Calculations on a Ga atom (bonded to 4 O; 2.96 Å from the defect) at an O vacancy (charge +2; the missing O was bonded to 2 In and 2 Ga; nearest metals Ga at 2.0 Å, Ga at 2.3 Å, In at 2.5 Å, In at 2.5 Å and Ga at 3.0 Å) in amorphous InGaZnO4 (cooled at 3 K/ps) with HSE06 on r2SCAN geometries (remark: such values missed their lab check; a learned potential made the glass) yield a quadrupole coupling C_Q of ⁷¹Ga of 16.2 MHz.

With HSE06 on r2SCAN geometries, we obtain for a Ga atom (with a share of the trapped electrons; neighbours O at 1.88, 1.92 and 1.93 Å; nearest metal Ga at 2.57 Å; 1.58 Å from the defect) at an O vacancy (charge 0; the missing O was bonded to 3 Ga; nearest metals Ga at 1.6 Å, Ga at 1.7 Å, Ga at 2.4 Å, Ga at 2.8 Å and Zn at 3.1 Å) in amorphous Ga-Zn oxide (Ga:Zn = 2:1) (remark: such values missed their lab check; a learned potential made the glass; includes a lasting rearrangement of the glass) a quadrupole coupling C_Q of ⁷¹Ga of -14.8 MHz and a field-gradient asymmetry η of 0.26.

Calculations on a Ga atom (bonded to 6 O; 2.97 Å from the defect) at interstitial H (charge -1; as a hydroxyl; nearest metals Ga at 2.5 Å, In at 2.6 Å, Ga at 2.7 Å, Ga at 3.0 Å and Ga at 3.1 Å) in amorphous In-Ga-O with In:Ga = 1:5 with LAK on r2SCAN geometries (remark: such values missed their lab check; a learned potential made the glass; metals trap two of the electrons, and in HSE06 such forms are almost never as stable as charge +1) yield a quadrupole coupling C_Q of ⁷¹Ga of -9.2 MHz.

Calculations on a Ga atom (bonded to 4 O; to 5 O without the defect; 2.19 Å from the defect) at an O vacancy holding two H (charge +2; as one H on metal and a hydroxyl; the missing O was bonded to 2 In and 2 Ga; nearest metals Ga at 1.8 Å, Ga at 2.2 Å, In at 2.4 Å, In at 2.5 Å and Zn at 3.5 Å) in amorphous In-Ga-Zn oxide (In:Ga:Zn = 4:2:3) with LAK on r2SCAN geometries (remark: such values missed their lab check; a learned potential made the glass) yield a quadrupole coupling C_Q of ⁷¹Ga of 25.7 MHz.